First-principles data

DFT (r2SCAN) predicts that substitutional Co solute on the Hf site at the (0001) deformation fault (I2) in Hf in P6₃/mmc, no. 194 (remark: this method missed its lab check; a lower structure may be missing) has a change in fault energy per 1% of sites, estimated for a dilute random solid solution of -11.2 mJ/m². rev-vdW-DF2//r²SCAN+rVV10 gives the reaction O-H* + MoO2Cl2 → O-MoO2Cl* + HCl (first ligand exchange) on hydroxylated m-ZrO₂(1̄11) with 2.3 terminal OH, 2.3 bridging OH and 2.3 H₂O per nm² (1.33 nm² cell) (remark: not checked against measurements; other bonds change too) a reaction energy with reactants and products at infinite separation of -1.09 eV, an energy of the adsorbed products relative to the separated reactants, prior to desorption of -1.56 eV and a desorption energy of the gaseous byproduct of 0.47 eV. harmonic transition-state theory on RPBE//rev-vdW-DF2 gives the reaction MoF5* → MoF4* + F* on Mo(110) precovered with 10.7 CO per nm² (1.12 nm² cell) (remark: any barrier to entering the layer is left out; may be too fast, as any rise to the separated fragments isn't counted) a log10 of the reactive sticking probability at 300 °C, assuming no blocking by the layer of -15.2. HSE06 on r²SCAN geometries gives an O atom (bonded to 4 In; 3.48 Å from the defect) at an O vacancy with one H 2.6 Å away (charge -1; as H on metal; the missing O was bonded to 2 In and 2 Zn; the metals nearest to the vacant site are In at 1.6 Å, In at 2.0 Å, Zn at 2.2 Å, Zn at 2.3 Å and Ga at 3.4 Å) in InGaZnO₄ in a low-density amorphous state at 5.24 g/cm³ (remark: such values missed their lab check; a learned potential made the glass; metals trap two of the electrons, and in HSE06 such forms are almost never as stable as charge +1) a ¹⁷O quadrupole coupling constant (C_Q) of -2.67 MHz. LAK on r²SCAN geometries predicts that SnO2 (P42/mnm) with I on 2.08% of the O sites (1.1×10²¹ cm⁻³) (periodic array of neutral dopants, at the undoped r2SCAN lattice, site symmetry m, no spin-orbit coupling) (remark: not checked against measurements; another form is close in energy, and other methods may prefer it; the Fermi level is uncertain) has a Fermi energy measured from the bottom of the conduction band of 1.254 eV. r²SCAN on HSE06 geometries gives the Na_Zn–Li_Zn center in ZnO (charge -1, spin 1/2, about C1 symmetry, nucleus: O with 4 Zn at 1.95 to 1.99 Å, 3.0 Å from the atom with the most spin) (remark: in a test radical the isotropic part was over 25% off the all-electron value) an a_iso(¹⁷O) of -3.29 MHz and a ¹⁷O dipolar hyperfine coupling T (A∥ = a_iso + 2T) of -6.52 MHz. r²SCAN+rVV10 gives PDMAT adsorption on bare Ti(0001) (coverage 0.84 per nm², intact) (remark: partly dissociated, with a bond stretched by over 18%; may include a change of the slab's magnetic state; the slab's magnetism is unchecked; the slab's magnetism is probably much exaggerated; at best metastable, as a reacted form is lower in r2SCAN+rVV10) a largest change in C–N bond distance upon adsorption of 0.027 Å. DFT (r2SCAN) predicts that interstitial Mn in zinc-blende CdS in F-43m has a nearest-neighbour distance d_NN of Mn (neighbour: S), charge +2 of 2.44 Å. optB88-vdW//rev-vdW-DF2 predicts that the decomposition of adsorbed Al(acac)I2 to adsorbed Al(acac)I plus one I adatom on the Al/Ir termination of IrAl(110) (acac: acetylacetonate) (remark: this method puts whole depositions too far uphill) has an energy change of the surface reaction, each species adsorbed on its own of -0.70 eV. DFT (r2SCAN) gives an O atom (bonded to 1 Ga and 2 Zn; 2.99 Å from the defect) at interstitial H (charge -1; as H on metal; nearest metals Zn at 1.7 Å, Zn at 1.8 Å, Zn at 2.9 Å, Zn at 3.0 Å and Ga at 3.1 Å) in amorphous Ga-Zn-O with Ga:Zn = 1:5 (remark: not checked against measurements; a learned potential made the glass; usually not the lowest form at this charge; without the cell's charged background, about 0.2 eV higher per unit of positive charge; with the core hole its sign may differ) an initial-state O 1s core-level binding energy shift relative to the O average in the defect-free film of -0.44 eV and an initial-state O 1s core-level shift (CLS) from the same atom's binding energy in the pristine structure of 0.07 eV. rev-vdW-DF2 gives dissociation of adsorbed SiHCl₃ into SiCl₃* and H* on Ni-terminated δ-Ni₂Si(100) (lattice parameters b < a < c) bearing 13.4 Si atoms per nm² (1.05 nm² cell) (remark: this method missed its lab check on clean surfaces' barriers; the surface itself rearranges) an activation energy from the adsorbed reactant of 0.52 eV, an E_a of the reverse step, with the products adsorbed apart as the reference of 1.82 eV and a transition-state level on the energy profile, with the gas-phase reactant as zero of 0.04 eV. hybrid DFT (HSE06) gives the Hᵢ–B_Mg center in MgO (charge +1, spin 1/2, about Cs symmetry, nucleus: O with 1 B at 1.47 Å and 4 Mg at 2.12 to 2.24 Å, 1.47 Å from the atom with the most spin) (remark: this charge is never the stable one) an a_iso(¹⁷O) of -18.1 MHz, a ¹⁷O dipolar hyperfine coupling T (A∥ = a_iso + 2T) of -5.28 MHz, a nuclear quadrupole coupling constant of ¹⁷O of -4.39 MHz, an asymmetry parameter η of 0.19, a net unpaired spin inside the atomic Voronoi polyhedron of 0.029 electrons and a PAW-sphere s spin population of the atom of 0.002 electrons. DFT (r2SCAN) predicts that the Sn_As defect in GaAs (net spin 1 μB at charge 0 and 0 μB at charge -1) (remark: depends on the cell's size; from an extrapolated curve; such barriers missed their lab check, and real ones can be far lower) has an electron capture barrier E_b (classical, CCD, initial charge state q = 0) of 0.66 eV and a classical hole capture barrier at charge -1 from the configuration coordinate diagram of 0.05 eV. rev-vdW-DF2 with HSE06 band edges gives the C_Zn defect in ordered Mg₀.₅Zn₀.₅Se in P4̄m2, no. 115 (an ordered alloy, with the pure elements as reservoirs) (remark: not checked against measurements) a formation energy ΔE_f with the Fermi level at the center of the bandgap of 6.10 eV and an equilibrium charge state for a mid-gap Fermi level of 0.00 e. DFT (r2SCAN) predicts that Cu in place of Si at the Pnma-NiSi(010)/TaN(0001) coincidence interface, the latter Ta-terminated and WC-type (one solute atom per 1.42 nm², matched at 5:19 surface cells, rotated by 7.4°, TaN strained by 3.5% and -3%) (remark: this method missed its lab check; an idealized interface, with no sites tried inside the TaN; the host has moments that may be an artifact; the conductor would break within itself first) has a free-surface minus interface segregation energy per solute atom (Rice-Wang, negative = embrittling), with the solute on the NiSi fracture surface of -0.35 eV and a segregation-induced change in W_sep per unit area (solute staying on the NiSi fracture surface) of -0.04 J m⁻². DD-PBE0 on HSE06 geometries predicts that F on O's site next to Ti on Hf's site in HfO2 in Pca21 (charge -1, spin 1, on the O site with 3 Hf at a mean 2.10 Å, about C1 symmetry, nucleus: Ti with 6 O at 2.16 to 2.39 Å and 1 F at 2.20 Å, part of the defect and with the most spin) (remark: transition-metal guests' couplings missed their lab check; much of the isotropic part may be the PAW potential's error; the electron may be partly the host's own; the orbital term is left out, and may be large) has an isotropic HFCC of titanium-47 of 41.8 MHz. rev-vdW-DF2//r²SCAN+rVV10 gives the reaction C2H5* + H* → C2H6(g) (recombinative desorption) at two top atoms that face each other across a trough (Ga-C2H5 and N-H) on otherwise clean (101̄0)-oriented GaN surface (1.32 nm² cell) (remark: r2SCAN+rVV10 missed its lab check on barriers) an activation barrier from the start of the path of 1.40 eV and an activation energy of the reverse reaction starting from the adsorbed products of 0.71 eV. rev-vdW-DF2 predicts that the Si₂H₆* → 2 SiH₃* step on the Si-terminated Mo₃Si(110) surface at a precoverage of 3.0 CO per nm² (1.35 nm² cell) (remark: not checked against measurements; an adsorbate has partly split) has an energy change of the surface reaction, each species adsorbed on its own of -0.72 eV. B3LYP-D4/C-PCM predicts that the Si(NHSiH₃)₂(NH₂)-NH₂ + NH₄⁺/HF₂⁻ reaction in water (Si–N cleavage, silicon nitride cluster model) (3 further explicit waters, etchant at 1 mol/L, its parts already together, associative path) (remark: this method missed its lab check; ωB97M-V's Si-N barriers are far below those from measured etch rates) has a Gibbs free energy rise ΔG (25 °C, between the two barrier-defining points of ωB97M-V) of 21.5 kJ mol⁻¹. r²SCAN+rVV10 predicts that an orthorhombic (Pca2_1) ZrO₂(001) ferroelectric capacitor with Ti-terminated TiN(111) electrodes at zero bias (10 cation planes thick, rock-salt TiN strained to fit the film, abrupt single-domain model, polarization counted from cubic fluorite, at the interface that the polarization points toward) (remark: not checked against measurements; the film reconstructed here) has a height of the first electrode layer above the film's outermost cations of 2.60 Å, an interface-plane rumpling on the electrode side of 0.28 Å, an areal charge density σ of the nearer electrode half from Bader analysis of 5.72 e/nm², an average net charge on the film's outermost oxygen atoms from Bader analysis of -1.42 e and a maximum height of the film's O atoms above its outermost cation plane of 1.52 Å. rev-vdW-DF2 predicts that an ordered monolayer of the carboxylic acid C13H23F3O2 (R-COOH → RCOO* + H*, R = 12,12,12-trifluorododecyl, H* on a surface anion) on adsorbate-free anatase TiO₂(101) (3.45 molecules per nm², 2 per cell) (remark: this kind of calculation missed its lab check) has a monolayer thickness (top atom of the uncoated surface to top atom of the molecules, excluding H) of 13.1 Å. HSE06 on r²SCAN geometries gives a Ga atom (bonded to 4 O; 3.25 Å from the defect) at interstitial H (charge +1; as a hydroxyl; nearest metals Ga at 2.4 Å, Ga at 2.7 Å, Ga at 3.1 Å, Ga at 3.3 Å and Ga at 3.3 Å) in a-Ga₂O₃ (remark: such values missed their lab check; a learned potential made the glass) a nuclear quadrupole coupling constant C_Q of ⁷¹Ga of 25.9 MHz. r²SCAN+rVV10//rev-vdW-DF2 predicts that dissociation of adsorbed CH₃N(CH₃)CH₂CH₂NCH₃ into CH₃N(CH₃)CH₂CHNCH₃* and H* on Al-terminated NiAl(100) (remark: the same calculation in rev-vdW-DF2 missed its lab check) has an activation energy from the adsorbed reactant of 0.95 eV. rev-vdW-DF2 gives the Mo(CO)₆ adsorbate on a tetragonal MoSi₂(112) slab with Si termination and a pre-existing H adlayer of 4.8 atoms nm⁻² (1.65 nm² cell) (remark: this method missed its lab check on clean surfaces) a ΔE_ads (negative for stable adsorption) of -0.46 eV. B3LYP-D4/C-PCM gives the first activated complex formed when an aqueous HF₂⁻ ion breaks the scandium–nitrogen bond of the ScN model compound ScF₂(H₂O)-NHSc(OH)₂(H₂O) (3 further explicit waters, etchant at 1 mol/L, a path on which the metal first binds the new group; at this point: Sc-F forms) a d(Sc–N) for the bond to the leaving group of 2.182 Å, a modulus of the imaginary frequency ω_i of 124 cm⁻¹, an interatomic distance r(Sc-F) for the developing bond of 2.787 Å and an angle between the incoming and leaving groups at the reaction center of 76 degrees. DFT (r2SCAN) predicts that an O atom (bonded to 2 In and 2 Zn; 3.74 Å from the defect) at interstitial H (charge +1; as a hydroxyl; nearest metals Zn at 2.2 Å, Zn at 2.3 Å, Zn at 2.4 Å, Zn at 2.5 Å and Zn at 2.6 Å) in amorphous In-Zn oxide (In:Zn = 1:5) (remark: not checked against measurements; a learned potential made the glass; without the cell's charged background, about 0.2 eV higher per unit of positive charge; with the core hole its sign may differ) has an initial-state O 1s core-level binding energy shift relative to the O average in the defect-free film of -0.07 eV and an initial-state O 1s core-level shift (CLS) from the same atom's binding energy in the pristine structure of -0.02 eV. hybrid DFT (HSE06) predicts that interstitial Fe in ceria (CeO2) in Fm-3m (with the pure elements as reservoirs) (remark: a lower state may be missing; an unsure finite-size correction; a hybrid suits this metal reservoir poorly; not checked against measurements) has a defect formation energy of the +6 charge state for E_F at the valence band edge of -7.33 eV. RPBE//rev-vdW-DF2 gives the surface reaction of adsorbed ScBr₃ with adsorbed H, giving adsorbed ScBr₂ and HBr, on the mixed Sc/Si-terminated (010) face of ScSi with axes ordered c < a < b (remark: the path's real top is probably higher; probably too high; only an estimate, as no saddle converged; the top lies below the separated reactants or products) a barrier height from the separately adsorbed reactants of 2.77 eV. harmonic transition-state theory on RPBE//rev-vdW-DF2 gives the SiI₃OCH(CH₃)₂* fragmentation step giving CH₃CH(CH₃)O* + SiI₃* on a Ti₅Si₃(0001) slab with an Si/Ti mixed termination (remark: the program warned about an electronic state; it probably has a faster way to split; further bonds break past the saddle) a log10(k_rev/s⁻¹) at 300 °C, per site at unit coverages of -7.2 and a log₁₀ of the surface reaction probability per collision from the gas phase at 300 °C of -0.1. LAK on r²SCAN geometries gives an O atom (bonded to 3 In and 1 Ga; 2.61 Å from the defect) at interstitial H (charge -1; as a hydroxyl; nearest metals Zn at 2.3 Å, In at 2.4 Å, In at 2.5 Å, In at 3.0 Å and In at 3.2 Å) in amorphous multicomponent oxide with In, Ga and Zn cations in a mole ratio of 3:1:1 (remark: such values missed their lab check; a learned potential made the glass; it may ionize in a larger cell; metals trap two of the electrons, and in HSE06 such forms are almost never as stable as charge +1) a ¹⁷O quadrupole coupling constant (C_Q) of 3.38 MHz. r²SCAN+rVV10//rev-vdW-DF2 gives AlH2(N(CH3)2) adsorbed on Al-terminated D023-ZrAl3(110) (remark: the same calculation in rev-vdW-DF2 missed its lab check on binding energies) a free energy of adsorption with harmonic vibrational contributions at 200 °C and 10 Pa of -1.38 eV, a free energy of adsorption with harmonic vibrational contributions at 300 °C and 10 Pa of -1.10 eV and a free energy of adsorption with harmonic vibrational contributions at 400 °C and 10 Pa of -0.82 eV. optB88-vdW on rev-vdW-DF2 geometries gives an ordered monolayer of the thiol C18H38S (R-SH → RS* + ½ H2, R = octadecyl) on bare tetragonal W₂N(001), of the β-Mo₂N type (remark: this kind of calculation missed its lab check) a more stable of the coverages 3.64 and 5.46 by energy per molecule of 3.64 molecules/nm².